Calculated properties

Crystal  Symmetry  System  Theory  Result
TiGe  Fm-3m  -  MACE-MPA-0 (machine-learned potential)  VRH shear modulus G 45.39 GPa; Hill Young's modulus E<sub>H</sub> 121.8 GPa; c<sub>11</sub> 305.0 GPa; c<sub>12</sub> 39.54 GPa; c<sub>44</sub> 17.69 GPa; Poisson's ratio (Voigt–Reuss–Hill average) 0.342
Fe<sub>3</sub>Mn<sub>2</sub>  Fmmm  under biaxial strain of -3.6% in the (001) plane, other dimensions fixed  optB88-vdW  density of states N(E) averaged over approximately E<sub>F</sub> ± 0.2 eV 1.238 states/eV per atom; spin polarization P close to the Fermi level 31.86 %; largest on-site spin moment 1.921 Bohr magnetons